With r2SCAN+rVV10, we obtain for FrBiSe2 in R-3m a mean Bader basin volume (Fr) of 41.1 Å³, a mean Bader basin volume (Bi) of 24.4 Å³ and a mean Bader basin volume (Se) of 35.9 Å³.
With r²SCAN, we obtain for BiInNb₆ in Pm-3 a mean Bader basin volume (Nb) of 17.8 Å³, a mean Bader basin volume (In) of 20.7 Å³ and a mean Bader basin volume (Bi) of 24.1 Å³.
Calculations on Fe₂Cs₄S₅ in P-1 with r2SCAN+rVV10 yield a mean Bader basin volume (Cs) of 37.4 Å³, a mean Bader basin volume (Fe) of 11.9 Å³ and a mean Bader basin volume (S) of 34.1 Å³.
Calculations on SnFe₃Ta₂ in P6₃/mmc with r²SCAN yield a mean Bader basin volume (Ta) of 16.3 Å³, a mean Bader basin volume (Fe) of 12.9 Å³ and a mean Bader basin volume (Sn) of 18.2 Å³.